Calculated properties

formula; space group; system; theory; remark; result
Ba8Bi4OF2; I4/mmm; (101) surface, ending in half a plane of BaO over Ba, from the bulk band edges; hybrid DFT (HSE06); -; ionization potential (IP) 2.50 eV
In2Ra2O5; Ima2; radium-on-indium antisite (Ra_In), 4b site (0.25, 0.56, 0.02), under growth conditions most favorable to the defect; r²SCAN with HSE06 band edges; further charges may be stable; energy of defect formation with the Fermi level at the gap centre 1.57 eV
CaSe2O5(011) surface; Pbca; terminated by half a layer of O over half a layer of O and Se, from the bulk band edges; DFT (r2SCAN); -; ionization potential (IP) 6.51 eV
VAlO4(001) surface; P-1; terminated by 3 O over Al, from the bulk band edges; hybrid DFT (HSE06); -; ionization potential (IP) 8.84 eV
MnBa2Te3; Pnma; neutral barium vacancy defect (Vac_Ba), Wyckoff position 4c at (0.25, 0.25, 0.96), Ba-rich limit; r²SCAN+rVV10; -; energy of formation 6.06 eV
ZnMgSe2; R3m; interstitial selenium (Se_i), optimal growth conditions for forming the defect; r²SCAN+rVV10 with HSE06 band edges; -; "formation energy E_f of the defect with charge +2 for a Fermi level at the top of the valence band 1.07 eV; formation energy E_f of the defect with charge +1 for a Fermi level at the top of the valence band 1.15 eV; formation energy E_f of the defect with charge 0 for a Fermi level at the top of the valence band 1.68 eV; formation energy E_f of the defect with charge -1 for a Fermi level at the top of the valence band 4.56 eV; formation energy E_f of the defect with charge -2 for a Fermi level at the top of the valence band 7.31 eV"
α-VO5S(001) surface; -; terminated by O over 4 O, from the bulk band edges; hybrid DFT (HSE06); -; ionization potential (IP) 8.13 eV
BaLaCuS3; Pnma; (100) surface, ending in half a plane of Cu over S, Ba, S, S, La, La, S, S, Ba, S and 2 Cu, from the bulk band edges; hybrid DFT (HSE06); -; EA 2.93 eV
IrSrBa3O6(02-21) surface; R-3c; terminated by O over BaSrO (out of BaSrO2) and O, from the bulk band edges; DFT (r2SCAN); -; ionization potential (IP) 2.45 eV
beta-Ga2O3; C2/m; interstitial F; r²SCAN with HSE06 band edges; -; "unpaired electron count at charge +3 0.00; unpaired electron count at charge +2 1; unpaired electron count at charge +1 0.00; unpaired electron count at charge -1 0.00"
YTa2N4; Cmcm; (130) surface, ending in YN over 2 N; DFT (r2SCAN); -; "N surface-atom displacement along the outward normal, referenced to the slab center 0.07 Å; Y surface-atom displacement along the outward normal, referenced to the slab center -0.08 Å"
2H-MoTe2; P6_3/mmc; interstitial molybdenum (Mo_i); DD-RSH-CAM; -; "double donor level (+1/+2) above Ev 0.26 eV; double donor level (+1/+2) below Ec 0.88 eV"
tetragonal BiOCl; P4/nmm; S on Cl's site; r²SCAN+rVV10 with HSE06 band edges; further charges may be stable; spectral width of the emission at T = 300 K (e⁻ capture, initial q = 0) 0.50 eV
BaSiO3; P212121; interstitial O; r²SCAN with HSE06 band edges; -; "donor level (0/+1) above Ev 1.05 eV; donor level (0/+1) below Ec 5.33 eV; acceptor level (-1/0) above Ev 2.97 eV; acceptor level (-1/0) below Ec 3.41 eV"
zinc-blende ZnS; F-43m; neutral Zn vacancy, Zn-rich; DFT (r2SCAN); -; energy of formation 4.65 eV
Sc2Cu2O5(001) surface; Pna2_1; terminated by half a layer of O over Cu, from the bulk band edges; DFT (r2SCAN); -; EA 4.70 eV